{"formula": "monoclinic ZnGaInO4", "sg": "P2/m", "case": "complex of a Hf dopant on an In site and the In vacancy, Ga and Zn ordered in rows, charge -1, spin 1/2, on the In site with 6 O at a mean 2.19 Å and the In site with 6 O at a mean 2.19 Å, about C1 symmetry, nucleus: In with 6 O at 2.10 to 2.26 Å, 2.23 Å from the atom with the most spin", "xc": "HSE06", "remark": "the isotropic part lacks core polarization", "principal ¹¹⁵In hyperfine value (smallest in size) [MHz]": -75.6, "principal ¹¹⁵In hyperfine value (middle in size) [MHz]": -76.7, "principal ¹¹⁵In hyperfine value (largest in size) [MHz]": -82.7}
{"formula": "c-In2O3", "case": "Ca dopant on an In site, charge 0, spin 1/2, on the In site with 6 O at a mean 2.18 Å, about C1 symmetry, nucleus: In with 6 O at 2.13 to 2.29 Å, 4.83 Å from the atom with the most spin", "xc": "HSE06", "remark": "a lower, rearranged state exists; the isotropic part lacks core polarization", "principal ¹¹⁵In hyperfine value (smallest in size) [MHz]": -44.2, "principal ¹¹⁵In hyperfine value (middle in size) [MHz]": -47.8, "principal ¹¹⁵In hyperfine value (largest in size) [MHz]": -48.0}